- amorphous InGaZnO4 of low density (4.75 g/cm³), O atom (bonded to 1 In, 1 Ga and 1 Zn; 3.97 Å from the defect) at interstitial H (charge -1; as a hydroxyl; nearest metals Ga at 2.3 Å, Zn at 2.5 Å, Ga at 2.7 Å, Ga at 2.8 Å and Zn at 3.0 Å): r2SCAN (remark: not checked against measurements; a learned potential made the glass; it may ionize in a larger cell; metals trap two of the electrons, and in HSE06 such forms are almost never as stable as charge +1; includes a lasting rearrangement of the glass; without the cell's charged background, about 0.2 eV higher per unit of positive charge; with the core hole its sign may differ) initial-state O 1s binding energy relative to the average for oxygen in the defect-free film -0.29 eV, ΔEB(O 1s, initial state) with respect to the same site in the defect-free cell -0.48 eV
- α-cristobalite SiO2(101) with 2.4 OSiMe3 and 2.4 OH per nm², surface C atom (bonded to 3 H, and to C of the adsorbate; 0.1 Å below the adsorbate-free surface's top heavy atom) beside reacted MeCHO (turned into C3H7O (with CH3 from the slab, on Si)), coverage 0.61 per nm²: r2SCAN ΔSCF on r2SCAN+rVV10 geometries (remark: its lab check passed, but had no case like this; one of several forms of this termination; other products may be lower) EB(C 1s) (adsorbate-free surface E_vac = 0, calibrated to one experimental line) 289.68 eV
- Mo(100) slab, initially bare, with S surface coverage of 10.1 atoms per square nanometre, reaction H2S(g) → S(surface) + H2(g), 0.79 nm² cell: r2SCAN+rVV10 (remark: this method missed its lab check; r2SCAN+rVV10's magnetism here may be an artefact) average ΔE of reaction over the coverage range from zero to the present coverage -2.93 eV
- amorphous HfO2 with 6.7×10¹⁴ OH/cm², reaction SiMe2(nBu)(NMe2) → SiMe2(nBu)* + NMe2* (SiMe2(nBu)(NMe2) = butyl(dimethylamino)dimethylsilane), 1.19 nm² cell: rev-vdW-DF2//r2SCAN+rVV10 (remark: not checked against measurements; one patch of a glass that a learned potential made) energy change of reaction from isolated reactants to adsorbed products 0.48 eV